DFT results

According to HSE06, the As4 Ca5 P4 (110) surface (C2/m) (top layer half a layer of Ca, then As, from the bulk band edges) has an electron affinity of 2.1 eV.